Computed values

Within PBEsol on rescaled r2SCAN geometries, P bound to the Mo vacancy in MoN (space group Pnma) (remark: not checked against measurements; the small cell strains the interstitial, raising its energy) is found to have a base-10 logarithm of the number of vacancies per host atom needed to bind half of the phosphorus atoms at 100 °C of -33.2, a base-10 logarithm of the number of vacancies per host atom needed to bind half of the phosphorus atoms at 400 °C of -18.5 and a base-10 logarithm of the number of vacancies per host atom needed to bind half of the phosphorus atoms at 800 °C of -11.7.